W2OsN (tungsten osmium nitride) (P4/nmm) by DFT (r2SCAN) => bulk modulus 357 GPa